First-principles data

clean Co(0001), surface Co atom (bonded to 9 Co, and to Cl and Hf of the adsorbate; 0.1 Å above the adsorbate-free surface's top heavy atom; one of 2 alike) beside intact adsorbed HfCl4, at a coverage of 1.19/nm²; PBEsol ΔSCF on r2SCAN+rVV10 geometries (remark: its lab check passed, but had no case like this; about the mean of a spin-split line); ΔBE(Co 2p3/2) vs. the substrate peak: -0.18 eV
clean CoSi2(111) surface with Si–Co–Si trilayer termination, surface Co atom (bonded to 7 Si, and to Si of the adsorbate; 0.5 Å below the adsorbate-free surface's top heavy atom) beside intact adsorbed SiCl2, at a coverage of 0.91/nm²; r2SCAN ΔSCF on r2SCAN+rVV10 geometries (remark: its lab check passed, but had no case like this); ΔBE(Co 2p3/2) vs. the substrate peak: 0.02 eV; Co 2p3/2 initial-state shift vs. the substrate line: 0.13 eV; final-state contribution to the Co 2p3/2 core-level shift relative to the substrate peak: -0.11 eV